(100) silicon substrate, originally bare with buckled dimers in a p(2×2) pattern, that has taken up 10.2 × 10¹⁴ H atoms cm⁻², recoil ejection of SiH2 from the surface, kick along the outward normal to the group SiH2 as a whole, which has 2 Si-Si bonds to the surface and whose Si lies 1.27 Å below the highest atom, 1.18 nm² cell at 0 K by HSE06 on r2SCAN geometries (remark: the same calculation in r2SCAN missed its lab check on differences between elements' cohesive energies) => frozen-atom removal energy (to take neutral SiH2 far away with every atom frozen) 5.07 eV
fluorinated monoclinic HfO2(001), with 7.6 bridging F per nm², recoil ejection of F from the surface, kick along the outward normal to the F atom, which has 2 F-Hf bonds to the surface and is outermost, 1.06 nm² cell at 0 K by PBEsol on r2SCAN geometries (remark: not checked against measurements) => frozen-atom removal energy (to take neutral F far away with every atom frozen) 7.58 eV